{"compound": "β-gallium(III) oxide", "system": "Cu_Ga defect, 4i Wyckoff site, 6 O neighbours, mean distance 2.00 Å", "method": "DFT-HSE06", "remark": "this charge state isn't settled", "distance from the Cu atom to its nearest neighbour, O (charge +2) [Å]": 1.93, "displacement of the Cu atom from the lattice site (charge +2) [Å]": 0.14, "distance from the Cu atom to its nearest neighbour, O (charge 0) [Å]": 1.94, "displacement of the Cu atom from the lattice site (charge 0) [Å]": 0.05, "distance from the Cu atom to its nearest neighbour, O (charge -1) [Å]": 1.95, "displacement of the Cu atom from the lattice site (charge -1) [Å]": 0.02}
{"compound": "paratellurite (tellurium dioxide)", "system": "Cu_Te defect", "method": "DD-RSH-CAM", "remark": "this charge state isn't settled", "distance from the Cu atom to its nearest neighbour, O (charge +2) [Å]": 1.89, "displacement of the Cu atom from the lattice site (charge +2) [Å]": 0.75, "distance from the Cu atom to its nearest neighbour, O (charge -2) [Å]": 1.90, "displacement of the Cu atom from the lattice site (charge -2) [Å]": 0.41, "distance from the Cu atom to its nearest neighbour, O (charge -3) [Å]": 1.93, "displacement of the Cu atom from the lattice site (charge -3) [Å]": 0.62}
{"compound": "Si2ON2", "space_group": "Cmc21", "system": "interstitial Cu", "method": "DFT-HSE06", "remark": "this charge state isn't settled", "distance from the Cu atom to its nearest neighbour, O (charge -2) [Å]": 2.15, "distance from the Cu atom to its nearest neighbour, Si (charge -3) [Å]": 2.32}
{"compound": "HfZrO4 (HZO)", "space_group": "Cmmm", "system": "Cu_i defect", "method": "DFT-r2SCAN", "remark": "this charge state isn't settled", "distance from the Cu atom to its nearest neighbour, O (charge +3) [Å]": 1.89, "distance from the Cu atom to its nearest neighbour, O (charge 0) [Å]": 1.99}
{"compound": "tetragonal germania", "system": "Cu_Ge defect", "method": "DD-RSH-CAM", "remark": "this charge state isn't settled", "distance from the Cu atom to its nearest neighbour, O (charge +1) [Å]": 1.92, "displacement of the Cu atom from the lattice site (charge +1) [Å]": 0.01, "distance from the Cu atom to its nearest neighbour, O (charge 0) [Å]": 1.88, "displacement of the Cu atom from the lattice site (charge 0) [Å]": 0.07, "distance from the Cu atom to its nearest neighbour, O (charge -1) [Å]": 1.93, "displacement of the Cu atom from the lattice site (charge -1) [Å]": 0.00}
{"compound": "normal spinel magnesium aluminum oxide", "system": "Cu_i defect", "method": "DFT-r2SCAN", "remark": "this charge state isn't settled", "distance from the Cu atom to its nearest neighbour, O (charge +3) [Å]": 1.89, "distance from the Cu atom to its nearest neighbour, O (charge +1) [Å]": 1.84, "distance from the Cu atom to its nearest neighbour, O (charge 0) [Å]": 1.85, "distance from the Cu atom to its nearest neighbour, O (charge -1) [Å]": 1.94}
{"compound": "rutile stannic oxide", "space_group": "P4_2/mnm", "system": "Cu_i defect", "method": "DFT-r2SCAN", "remark": "this charge state isn't settled", "distance from the Cu atom to its nearest neighbour, O (charge +3) [Å]": 1.88}